Formula	System	Theory	Remark	Result
the aqueous cleavage of the Si-O bond of Si(OSiH3)F2-OSiH3 (a cluster model of SiO2) by acid hydrolysis with H3O⁺	3 further explicit waters, etchant at 1 mol/L, associative path	PBE0-D3(BJ)/SMD//B3LYP-D4	this method missed its lab check; probably too high, as the hydronium must stay beside the bond	Gibbs energy of the reactant complex relative to the separated reactants (25 °C) 38.9 kJ/mol; Gibbs energy of the first transition state relative to the separated reactants (Si-O forms, 25 °C) 76.0 kJ/mol; Gibbs energy of the first intermediate relative to the separated reactants (adduct, 25 °C) 70.2 kJ/mol; Gibbs energy of the second transition state relative to the separated reactants (H transfer, 25 °C) 77.8 kJ/mol; Gibbs energy of the second intermediate relative to the separated reactants (adduct, 25 °C) 78.1 kJ/mol; Gibbs energy of the third intermediate relative to the separated reactants (adduct, 25 °C) 77.8 kJ/mol
oxidation of the Ge–Si linkage in the SiGe model compound GeH(SiH3)(OH)–SiH3 with AcOOH in H2O	explicit solvation by 3 extra waters, 1 molar etchant, oxidation in more than one elementary step	LC-ωPBE-D3(BJ)/SMD//B3LYP-D4	this method missed its lab check	Gibbs energy of the reactant complex relative to the separated reactants (25 °C) 17.9 kJ/mol; Gibbs energy of the first transition state relative to the separated reactants (Si-O forms, 25 °C) 75.4 kJ/mol; Gibbs energy of the intermediate relative to the separated reactants (with the bond whole, 25 °C) 64.8 kJ/mol; Gibbs energy of the second transition state relative to the separated reactants (Ge-O forms, Ge-Si breaks, O-O breaks and 2 H transfers, 25 °C) 94.9 kJ/mol; Gibbs energy of the product complex relative to the separated reactants (25 °C) -427.5 kJ/mol
the aqueous cleavage of the Si-N bond of Si(NHSiH3)2(NH2)-NHSiH3 (a cluster model of silicon nitride) by acid hydrolysis with H3O⁺	3 further explicit waters, etchant at 1 mol/L, associative path	ωB97M-V/SMD//B3LYP-D4	this method missed its lab check	Gibbs energy of the reactant complex relative to the separated reactants (25 °C) -14.8 kJ/mol; Gibbs energy of the first intermediate relative to the separated reactants (adduct, 25 °C) 0.2 kJ/mol; Gibbs energy of the second intermediate relative to the separated reactants (adduct, 25 °C) 17.9 kJ/mol; Gibbs energy of the third transition state relative to the separated reactants (H transfer, 25 °C) 18.1 kJ/mol; Gibbs energy of the third intermediate relative to the separated reactants (adduct, 25 °C) -24.2 kJ/mol; Gibbs energy of the fourth transition state relative to the separated reactants (Si-N breaks, 25 °C) -17.7 kJ/mol
Si–F cleavage through HF-assisted water attack on Si(OH)F2-F in aqueous solution	associative pathway, 3 additional explicit waters, etchant concentration 1 mol/L	LC-ωPBE-D3(BJ)/SMD//B3LYP-D4	this method missed its lab check	Gibbs energy of the reactant complex relative to the separated reactants (25 °C) 29.6 kJ/mol; Gibbs energy of the first intermediate relative to the separated reactants (adduct, 25 °C) 12.4 kJ/mol; Gibbs energy of the second intermediate relative to the separated reactants (adduct, 25 °C) 11.4 kJ/mol; Gibbs energy of the third transition state relative to the separated reactants (Si-F breaks and 3 H transfers, 25 °C) 41.5 kJ/mol; Gibbs energy of the product complex relative to the separated reactants (25 °C) 19.4 kJ/mol
the aqueous cleavage of the In-Sb bond of InCl2(H2O)-SbH2 (a cluster model of InSb) by water	3 further explicit waters, in pure water, hydrolysis	ωB97M-V/SMD//B3LYP-D4	this method missed its lab check; includes the metal's uptake of water; the metal may hold too few waters	Gibbs energy of the reactant complex relative to the separated reactants (25 °C) 3.0 kJ/mol; Gibbs energy of the first transition state relative to the separated reactants (H transfer, 25 °C) 123.1 kJ/mol; Gibbs energy of the intermediate relative to the separated reactants (with the bond whole and no new group other than water on the metal, 25 °C) 71.7 kJ/mol; Gibbs energy of the second transition state relative to the separated reactants (In-Sb breaks, 25 °C) 72.6 kJ/mol; Gibbs energy of the product complex relative to the separated reactants (25 °C) 66.4 kJ/mol
aqueous cleavage of the Si-Cl bond of Si(OSiH3)3-Cl (a cluster model of SiO2 with leftover Cl) by F⁻	associative pathway, 3 additional explicit waters, etchant concentration 1 mol/L	ωB97M-V/C-PCM//B3LYP-D4	this method missed its lab check	Gibbs energy of the reactant complex relative to the separated reactants (25 °C) 49.6 kJ/mol; Gibbs energy of the intermediate relative to the separated reactants (adduct, 25 °C) -9.2 kJ/mol; Gibbs energy of the second transition state relative to the separated reactants (Si-Cl breaks, 25 °C) -6.4 kJ/mol; Gibbs energy of the product complex relative to the separated reactants (25 °C) -57.0 kJ/mol
acid hydrolysis of the Si-N bond in the silicon oxynitride cluster model Si(NHSiH3)(OSiH3)(OH)-NHSiH3 by aqueous H3O⁺	associative pathway, 3 additional explicit waters, etchant concentration 1 mol/L	r2SCAN-D4/SMD//B3LYP-D4	this method missed its lab check	Gibbs energy of the reactant complex relative to the separated reactants (25 °C) 24.7 kJ/mol; Gibbs energy of the first transition state relative to the separated reactants (Si-O forms, 25 °C) 50.6 kJ/mol; Gibbs energy of the first intermediate relative to the separated reactants (adduct, 25 °C) 32.0 kJ/mol; Gibbs energy of the second intermediate relative to the separated reactants (adduct, 25 °C) 42.4 kJ/mol; Gibbs energy of the third intermediate relative to the separated reactants (adduct, 25 °C) 0.8 kJ/mol; Gibbs energy of the fourth transition state relative to the separated reactants (Si-N breaks, 25 °C) 21.2 kJ/mol
HF2⁻ attack on Ge(SiH3)3–H (molecular model of SiGe) in water with rupture of the Ge–H bond	3 extra explicit H2O, [etchant] = 1 M, direct route, no adduct	LC-ωPBE-D3(BJ)/SMD//B3LYP-D4	this method missed its lab check	Gibbs energy of the reactant complex relative to the separated reactants (25 °C) 30.1 kJ/mol; Gibbs energy of the transition state relative to the separated reactants (Ge-F forms, Ge-H breaks and H transfer, 25 °C) 147.9 kJ/mol; Gibbs energy of the product complex relative to the separated reactants (25 °C) 35.6 kJ/mol